formula; space group; system; functional; remark; result; experimental value
ilmenite TiNiO3; R-3; Pt incorporated on the Ni sublattice (PtNi), 1/8 substitution; r2SCAN; not the ground state; "lattice parameter a 5.033 Å; lattice constant c 13.85 Å; average of the 6 shortest interatomic distances from the doping site 2.178 Å; relative change in volume per atom 2.020 %"; -
Co7Ir; Fm-3m; neutral Ir-on-Co antisite defect (IrCo) (next to 12 Co), 32 atoms per supercell; r2SCAN; -; "average outward movement of the atoms coordinating the defect site 0.039 Å; maximum host-atom displacement 0.039 Å"; -
Hg3Eu; -; (0001)-oriented film, roughly 8 Å in thickness, outermost Eu sites occupied by Y; PBEsol+SOC; -; work function 4.19 eV; -
Al5Mo; R32; -; PBEsol; -; "lattice parameter a 4.908 Å; lattice constant c 13.09 Å; ρ 4.213 g cm⁻³; mean distance to the closest neighbouring atom 2.711 Å; average distance d_avg from Al to the 12 nearest atoms 2.783 Å"; Al5Mo (phase not stated): density 3.981 g/cm³ (X-ray)
Cs4RhO4; I4/m; -; r²SCAN+D3(BJ); "not the ground state; doubtful"; CBM effective mass 2.86 m_0; -
Pd5Au4Ag2; P-1; Cu substituting for Ag, 1 in 6; LDA; -; density of electronic states g(E) within roughly 0.4 eV on either side of the Fermi level 0.684 states/eV per atom; -
Mo3CsTe3; -; (10-10)-oriented film, ~9 Å thick; HISS; doubtful: the k-mesh, or the interpolation on it, may be too coarse; work function 3.18 eV; -
Cr2PdTe6; P-31m; sheet, 2 layers; r2SCAN; -; "density of electronic states g(E) within roughly 0.2 eV on either side of the Fermi level 0.357 states/eV per atom; spin polarization around the Fermi energy 14.32 %; largest atomic spin magnetic moment 3.078 μB"; -
RuSc6P2; P31m; Hf incorporated on the Sc sublattice (HfSc) (11-fold site), 1/18 substitution; optB86b-vdW; -; density of electronic states g(E) within roughly 0.4 eV on either side of the Fermi level 0.964 states/eV per atom; -
MgCd4BeS3Te3; Cm; -; HSE06; -; "strong optical absorption onset E_onset at 10 μm⁻¹ 3.416 eV; reflectivity R(λ = 589 nm) 20.56 %; RI at 589 nm 2.659; Im(ñ) at 589 nm 0.034; RI at 193 nm 2.317; Im(ñ) at 193 nm 1.799"; -
ordered Hf0.75Ti0.25Se2; -; nanosheet; WC; -; ionization potential (IP) 5.55 eV; -
Sn2Au4SrBa3; C2; -; PBEsol; -; V/N 28.7 Å³/atom; -
CuPdPtFe; I-4m2; -; r2SCAN; -; "density of electronic states g(E) within roughly 0.4 eV on either side of the Fermi level 0.403 states/eV per atom; spin polarization around the Fermi energy -39.92 %; largest atomic spin magnetic moment 3.467 μB"; -
Ni4PdCo(11-20) slab; P3m1; 3.8 Å thick film; PBEsol; -; net magnetization 0.89 Bohr magnetons per atom; -
enargite Cu3AsS4; -; Br incorporated on the S sublattice (BrS) (site 2 of 3), 1/16 substitution; PBEsol+D3; doubtful: it includes the strain energy of another functional's geometry; substitutional energy 0.10 eV; -
Ga11PdCa; P-1; neutral Ga monovacancy (VGa) (10-fold site), 26 atoms per supercell; r2SCAN; -; density of electronic states g(E) within roughly 0.4 eV on either side of the Fermi level 0.327 states/eV per atom; -